| crystal | symmetry | case | functional | average DOS within approximately ±0.2 eV of the Fermi level [states/eV per atom] | average band velocity magnitude at EF [10⁵ m/s] | strain energy Es [meV atom⁻¹] | mean biaxial stress (tension positive) [GPa] |
|---|---|---|---|---|---|---|---|
| MoPt2-type VPt2 | Immm | +2% equibiaxial strain in (001) | DFT-r2SCAN | 0.709 | 4.566 | 16.55 | 8.839 |